{"formula": "monoclinic Cr1 Nb1 S2 Se2", "sg": "P2/m, No. 10", "case": "nanosheet, thickness 1 layer", "xc": "rev-vdW-DF2", "E_f [eV per atom]": -0.71}
{"formula": "tetragonal Ba1 Ca1 Nb1 O6 Ti1", "sg": "P4mm, No. 99", "xc": "DFT (PBE)", "E_f [eV per atom]": -2.97}
{"formula": "rhombohedral Bi2Se3", "sg": "R-3m", "xc": "MACE-MPA-0+D3(BJ) (machine-learned potential)", "E_f [eV per atom]": -0.45, "experiment": "formation enthalpy = -33.5 kcal/mol (298 K, high-temperature calorimetry)"}
{"formula": "monoclinic S1 Se3 Sn1 Ti1", "sg": "Cm, No. 8", "case": "nanosheet, thickness 1 layer", "xc": "DFT-LDA", "E_f [eV per atom]": -0.72}
{"formula": "monoclinic Hf2 S8 Sn1 Ti1", "sg": "Cm, No. 8", "xc": "r2SCAN meta-GGA", "remark": "doubtful: it includes the strain energy of another functional's geometry", "E_f [eV per atom]": -1.37}
{"formula": "trigonal Al5 As1 Ga1 N4 P1", "sg": "P3, No. 143", "xc": "DFT-LDA", "E_f [eV per atom]": -0.89}
{"formula": "monoclinic ordered Al₁.₅Ga₀.₅O₃", "sg": "Cm, No. 8", "xc": "MACE-MPA-0+D3(BJ) (machine-learned potential)", "E_f [eV per atom]": -2.93}
{"formula": "ilmenite cadmium metastannate", "xc": "PBE+D3", "remark": "doubtful: it includes the strain energy of another functional's geometry", "E_f [eV per atom]": -1.40}
{"formula": "Mo3 S4 Se2", "case": "nanosheet", "xc": "PET-OMat-S (machine-learned potential)", "E_f [eV per atom]": -0.83}
{"formula": "monoclinic ordered Sc₀.₇₅Al₀.₂₅N", "sg": "C2/m, No. 12", "xc": "DFT (PBE)", "remark": "doubtful: it includes the strain energy of another functional's geometry", "E_f [eV per atom]": -1.72}
{"formula": "hexagonal LaCl3", "sg": "P63/m", "xc": "PET-OMat-S+D3(BJ) (machine-learned potential)", "E_f [eV per atom]": -2.76, "experiment": "formation enthalpy = -1072.2 kJ/mol (298 K)"}
{"formula": "orthorhombic Br6 Cs2 Li1 Sb1", "sg": "Amm2, No. 38", "xc": "r2SCAN+D3(BJ)", "remark": "doubtful: it includes the strain energy of another functional's geometry", "E_f [eV per atom]": -1.60}
{"formula": "tetragonal O4 Pb3 Sn1", "sg": "I4mm, No. 107", "case": "nanosheet, thickness 1 layer", "xc": "rVV10", "E_f [eV per atom]": -1.18}
{"formula": "Pd4Te3S5", "sg": "R3", "xc": "PET-OMat-S (machine-learned potential)", "E_f [eV per atom]": -0.19}
{"formula": "monoclinic In1 Sb3 Se1 Te5", "sg": "Pm, No. 6", "case": "nanosheet, thickness 1 layer", "xc": "SevenNet-0+D3(BJ) (machine-learned potential)", "E_f [eV per atom]": -0.14}
{"formula": "ordered CrBr₀.₅Cl₂.₅", "case": "nanosheet", "xc": "DFT (PBEsol)", "E_f [eV per atom]": -1.14}